r2SCAN run on yttrium molybdenum nitride Y₂Mo₃N₆ (P6₃/mcm), (0001) surface finished: ionization potential = 2.71 eV
r2SCAN run on gallium aluminum oxide GaAlO₃ (P2/c), (101̄) surface finished: ionization potential = 6.73 eV
r2SCAN run on copper zinc tantalum nitride CuZn₂Ta₂N₅ (Cmc2₁), (100) surface finished: ionization potential = 4.96 eV
r2SCAN run on titanium vanadium oxide TiV₂O₇ (C2/c), (110) surface finished: ionization potential = 8.70 eV
r2SCAN+rVV10 run on (110) chalcopyrite copper gallium ditelluride surface finished: ionization potential = 4.88 eV
r2SCAN+rVV10 run on (112̄0) BeSeTeZn surface (R3m) finished: ionization potential = 5.73 eV
r2SCAN+rVV10 run on cesium thorium phosphide CsTh₂P₃ (P3̄m1), (0001) surface finished: ionization potential = 1.69 eV
r2SCAN+rVV10 run on (112̄3) F₃NU surface (R3̄c) finished: ionization potential = 8.35 eV
r2SCAN run on (101̄0) hexagonal GaInO₃ surface finished: ionization potential = 6.18 eV
r2SCAN run on (0001) S₃SeW₂ surface (P6₃/mmc) finished: ionization potential = 5.49 eV
r2SCAN+rVV10 run on thorium telluride ThTe₄ (P4/mcc), (110) surface finished: ionization potential = 5.22 eV
r2SCAN run on (101̄0) Cu₁₈Ga₉In₈O₃₆Tl surface (P3̄m1) finished: ionization potential = 4.97 eV
r2SCAN run on magnesium palladium fluoride Mg₂PdF₆ (P4₂/mnm), (110) surface finished: ionization potential = 7.16 eV
r2SCAN+rVV10 run on potassium cadmium telluride K₂Cd₃Te₄ (C2/c), (100) surface finished: ionization potential = 3.35 eV
r2SCAN+rVV10 run on Ag3Al5S9 (P21), (100) surface finished: ionization potential = 6.21 eV
r2SCAN+rVV10 run on B₂S₃ (boron trisulfide) (P6̄c2), (0001) surface finished: ionization potential = 6.56 eV
r2SCAN run on lanthanum copper tin sulfide La₃CuSnS₇ (P6₃), (101̄0) surface finished: ionization potential = 5.71 eV
r2SCAN run on (001) B₆Bi₄O₁₅ surface (C2/c) finished: ionization potential = 7.00 eV
r2SCAN run on Tl₃VO₄ (thallium(I) orthovanadate) (P6₃), (101̄0) surface finished: ionization potential = 5.52 eV
r2SCAN run on Cs2Cu2ThS4 (Pnnm), (110) surface finished: ionization potential = 3.69 eV
r2SCAN+rVV10 run on LuGeSe3 (R-3), (0001) surface finished: ionization potential = 6.52 eV
r2SCAN run on (051) As₄Be₉Te₆Zn₃ surface (C222) finished: ionization potential = 5.18 eV
r2SCAN run on strontium iridium oxide Sr₃IrO₆ (P2₁/c), (111) surface finished: ionization potential = 4.39 eV
r2SCAN+rVV10 run on HfTi3O8 (C222), (101) surface finished: ionization potential = 7.19 eV